{"compound": "InSbS4", "space_group": "No. 65", "system": "pressurized to 6 GPa", "method": "PBEsol", "volume per atom [A^3/atom]": 21.6}
{"compound": "V4In2BO", "space_group": "P-3m1", "method": "PET-OMat-S (machine-learned potential)", "remark": "doubtful: it relaxed to a cell whose proportions differ from the given one's by over 8%", "lowest optical-branch frequency at the BZ center (negative for an imaginary mode) [cm^-1]": -270.6}
{"compound": "RhCoAs", "space_group": "No. 62", "system": "[010] axis strained uniaxially by +2.4%", "method": "PBEsol", "net magnetization [μ_B/atom]": 0.12}
{"compound": "ordered In0.25Ga0.75Sb0.75As0.25", "space_group": "No. 38", "method": "MACE-MPA-0 (machine-learned potential)", "remark": "without LO-TO splitting", "maximum zone-center phonon frequency (no LO-TO splitting) [cm^-1]": 206}
{"compound": "ordered W0.5Mo0.5SSe", "space_group": "No. 6", "method": "GFN1-xTB (tight binding)", "B_0 [GPa]": 54}
{"compound": "magnesium monoxide", "system": "sheet", "method": "LDA", "VBM depth below vacuum [eV]": 5.28}
{"compound": "Ag3In2Sn", "space_group": "No. 123", "system": "[100] axis strained uniaxially by +1.5%", "method": "MACE-MPA-0 (machine-learned potential)", "volume per atom [A^3/atom]": 21.7}
{"compound": "TiSnS4", "space_group": "No. 82", "system": "[001] axis strained uniaxially by +3%", "method": "GW (G0W0@PBE)", "calculated band gap [eV]": 2.03}